## AlN (wurtzite), Y content 8.33% of cation sites, (0001) film, in-plane biaxial strain +2%, a single quasi-random Al44Y4N48 configuration
PBEsol results
remark: not checked against measurements
ε_⊥^S (static, E ⊥ c): 9.34
static dielectric tensor component ε_33 at fixed strain: 11.62

## wurtzite AlN co-doped with B (12.5% of cation sites) and Gd (12.5% of cation sites), unstressed, disorder represented by a single Al36B6Gd6N48 quasirandom cell
r2SCAN+rVV10 results
ε_⊥^S (static, E ⊥ c): 10.11
static dielectric tensor component ε_33 at fixed strain: 11.21

## wurtzite AlN with B on 2.08% of the cation sites, stress-free, one quasi-random Al47BN48 cell
r2SCAN+rVV10 results
ε_⊥^S (static, E ⊥ c): 7.87
static dielectric tensor component ε_33 at fixed strain: 9.23

## wurtzite GaN with Be on 8.33% of the cation sites and Ti on 8.33% of the cation sites, stress-free, one quasi-random Ga40Be4Ti4N48 cell
LDA results
remark: not checked against measurements
ε_⊥^S (static, E ⊥ c): 10.65
static dielectric tensor component ε_33 at fixed strain: 12.50

## wurtzite AlN with B on 20.8% of the cation sites, stress-free, one quasi-random Al38B10N48 cell
r2SCAN+rVV10 results
ε_⊥^S (static, E ⊥ c): 8.82
static dielectric tensor component ε_33 at fixed strain: 10.56

## AlN (wurtzite), B content 4.17% of cation sites, (0001) film, in-plane biaxial strain -2%, a single quasi-random Al46B2N48 configuration
r²SCAN results
remark: not checked against measurements
ε_⊥^S (static, E ⊥ c): 7.65
static dielectric tensor component ε_33 at fixed strain: 9.06

## GaN (wurtzite), Nd content 4.17% of cation sites, unstressed, disorder represented by a single Ga46Nd2N48 quasirandom cell
r²SCAN results
remark: not checked against measurements
ε_⊥^S (static, E ⊥ c): 10.13
static dielectric tensor component ε_33 at fixed strain: 11.25

## AlN (wurtzite), Gd content 16.7% of cation sites, (0001) film, in-plane biaxial strain +2%, a single quasi-random Al40Gd8N48 configuration
r²SCAN results
remark: not checked against measurements
ε_⊥^S (static, E ⊥ c): 9.78
static dielectric tensor component ε_33 at fixed strain: 11.99

## AlN (wurtzite), Y content 41.7% of cation sites, unstressed, disorder represented by a single Al28Y20N48 quasirandom cell
HSE06 results
ε_⊥^S (static, E ⊥ c): 10.98
static dielectric tensor component ε_33 at fixed strain: 14.40

## wurtzite GaN co-doped with Li (12.5% of cation sites) and P (12.5% of cation sites), unstressed, disorder represented by a single Ga36Li6P6N48 quasirandom cell
LDA results
remark: not checked against measurements
ε_⊥^S (static, E ⊥ c): 10.89
static dielectric tensor component ε_33 at fixed strain: 13.54

## GaN (wurtzite), La content 8.33% of cation sites, (0001) film, in-plane biaxial strain -1%, a single quasi-random Ga44La4N48 configuration
r2SCAN+rVV10 results
remark: not checked against measurements
ε_⊥^S (static, E ⊥ c): 10.88
static dielectric tensor component ε_33 at fixed strain: 12.30

## AlN (wurtzite), Sc content 16.7% of cation sites, (0001) film, in-plane biaxial strain -1%, a single quasi-random Al40Sc8N48 configuration
PBEsol results
remark: not checked against measurements
ε_⊥^S (static, E ⊥ c): 9.02
static dielectric tensor component ε_33 at fixed strain: 11.20

## AlN (wurtzite), In content 8.33% of cation sites, (0001) film, in-plane biaxial strain +3%, a single quasi-random Al44In4N48 configuration
LDA results
remark: not checked against measurements
ε_⊥^S (static, E ⊥ c): 8.98
static dielectric tensor component ε_33 at fixed strain: 10.59

## wurtzite AlN co-doped with Ca (16.7% of cation sites) and Ge (16.7% of cation sites), unstressed, disorder represented by a single Al32Ca8Ge8N48 quasirandom cell
r²SCAN results
ε_⊥^S (static, E ⊥ c): 9.23
static dielectric tensor component ε_33 at fixed strain: 10.57

## wurtzite AlN with Ga on 16.7% of the cation sites and Lu on 16.7% of the cation sites, stress-free, one quasi-random Al32Ga8Lu8N48 cell
r2SCAN+rVV10 results
ε_⊥^S (static, E ⊥ c): 8.92
static dielectric tensor component ε_33 at fixed strain: 10.75

## Al0.67Sc0.33N (wurtzite), Ga content 16.7% of cation sites, (0001) film, in-plane biaxial strain -2%, a single quasi-random Al24Sc16Ga8N48 configuration
LDA results
remark: not checked against measurements
ε_⊥^S (static, E ⊥ c): 9.90
static dielectric tensor component ε_33 at fixed strain: 12.21

## wurtzite GaN co-doped with Mg (8.33% of cation sites) and Hf (8.33% of cation sites), (0001) film, in-plane biaxial strain 0%, a single quasi-random Ga40Mg4Hf4N48 configuration
PBEsol results
remark: not checked against measurements
ε_⊥^S (static, E ⊥ c): 10.48
static dielectric tensor component ε_33 at fixed strain: 12.68

## wurtzite AlN with Be on 8.33% of the cation sites and O on 8.33% of the anion sites, stress-free, one quasi-random Al44Be4N44O4 cell
LDA results
ε_⊥^S (static, E ⊥ c): 8.30
static dielectric tensor component ε_33 at fixed strain: 9.73

## GaN (wurtzite), Dy content 25% of cation sites, unstressed, disorder represented by a single Ga36Dy12N48 quasirandom cell
HSE06 results
remark: not checked against measurements
ε_⊥^S (static, E ⊥ c): 10.65
static dielectric tensor component ε_33 at fixed strain: 13.07

## wurtzite AlN with Sb on 25% of the cation sites, stress-free, one quasi-random Al36Sb12N48 cell
r2SCAN+rVV10 results
ε_⊥^S (static, E ⊥ c): 19.34
static dielectric tensor component ε_33 at fixed strain: 18.45

## GaN (wurtzite), Y content 33.3% of cation sites, (0001) film, in-plane biaxial strain -1%, a single quasi-random Ga32Y16N48 configuration
PBEsol results
remark: not checked against measurements
ε_⊥^S (static, E ⊥ c): 12.04
static dielectric tensor component ε_33 at fixed strain: 14.99

## wurtzite GaN co-doped with Mg (8.33% of cation sites) and Zr (8.33% of cation sites), (0001) film, in-plane biaxial strain -2%, a single quasi-random Ga40Mg4Zr4N48 configuration
PBEsol results
remark: not checked against measurements
ε_⊥^S (static, E ⊥ c): 10.33
static dielectric tensor component ε_33 at fixed strain: 12.46

## La-doped wurtzite Zn0.67Mg0.33O with La on 12.5% of cation sites and charge-compensating vacancies on 6.25% of cation sites, unstressed, disorder represented by a single Zn23Mg16La6O48 quasirandom cell
LDA results
remark: not checked against measurements
ε_⊥^S (static, E ⊥ c): 10.53
static dielectric tensor component ε_33 at fixed strain: 12.87

## wurtzite GaN co-doped with Zn (16.7% of cation sites) and Ge (16.7% of cation sites), unstressed, disorder represented by a single Ga32Zn8Ge8N48 quasirandom cell
LDA results
remark: not checked against measurements
ε_⊥^S (static, E ⊥ c): 10.41
static dielectric tensor component ε_33 at fixed strain: 11.37

## wurtzite AlN co-doped with Mg (16.7% of cation sites) and Ge (16.7% of cation sites), unstressed, disorder represented by a single Al32Mg8Ge8N48 quasirandom cell
PBEsol results
ε_⊥^S (static, E ⊥ c): 8.83
static dielectric tensor component ε_33 at fixed strain: 10.17

## wurtzite GaN with Li on 4.17% of the cation sites and Si on 8.33% of the cation sites, stress-free, one quasi-random Ga42Si4Li2N48 cell
r2SCAN+rVV10 results
remark: not checked against measurements
ε_⊥^S (static, E ⊥ c): 9.58
static dielectric tensor component ε_33 at fixed strain: 10.54

## wurtzite Al0.75Sc0.25N co-doped with Ca (8.33% of cation sites) and Hf (8.33% of cation sites), unstressed, disorder represented by a single Al28Sc12Hf4Ca4N48 quasirandom cell
HSE06 results
ε_⊥^S (static, E ⊥ c): 9.65
static dielectric tensor component ε_33 at fixed strain: 14.13

## wurtzite AlN with Mg on 16.7% of the cation sites and Zr on 16.7% of the cation sites, (0001) film at -2% biaxial strain, one quasi-random Al32Mg8Zr8N48 cell
r2SCAN+rVV10 results
remark: not checked against measurements
ε_⊥^S (static, E ⊥ c): 9.33
static dielectric tensor component ε_33 at fixed strain: 11.88

## Ca,O-codoped wurtzite Al0.67Sc0.33N with 2.08% of the cation sites occupied by Ca and 2.08% of the anion sites by O, unstressed, disorder represented by a single Al31Sc16CaN47O quasirandom cell
PBEsol results
ε_⊥^S (static, E ⊥ c): 10.04
static dielectric tensor component ε_33 at fixed strain: 14.39

## wurtzite ZnO co-doped with Na (4.17% of cation sites) and In (4.17% of cation sites), unstressed, disorder represented by a single Zn44Na2In2O48 quasirandom cell
PBEsol results
remark: not checked against measurements
ε_⊥^S (static, E ⊥ c): 10.12
static dielectric tensor component ε_33 at fixed strain: 11.15

## AlN (wurtzite), Gd content 8.33% of cation sites, (0001) film, in-plane biaxial strain 0%, a single quasi-random Al44Gd4N48 configuration
LDA results
remark: not checked against measurements
ε_⊥^S (static, E ⊥ c): 8.90
static dielectric tensor component ε_33 at fixed strain: 10.73

## AlN (wurtzite), Lu content 50% of cation sites, unstressed, disorder represented by a single Al24Lu24N48 quasirandom cell
HSE06 results
ε_⊥^S (static, E ⊥ c): 10.08
static dielectric tensor component ε_33 at fixed strain: 14.17